crystal; symmetry; method; result
Te2Se; P63/mmc, #194; r2SCAN+rVV10; "principal component of the electric field gradient at the tellurium site 10.7 ×10²¹ V/m²; EFG asymmetry parameter η at the Te site 0.00; principal component of the electric field gradient at the selenium site 11.7 ×10²¹ V/m²; EFG asymmetry parameter η at the Se site 0.00"
Tl2SbBr5; C2, #5; r2SCAN+rVV10 shifted to the HSE06 gap; "refractive index for 589 nm light polarised at an angle of 8° to the a-axis 2.28; refractive index n for 589 nm light polarised almost normal to the a–b plane 2.43; refractive index along the b axis at 589 nm 3.41"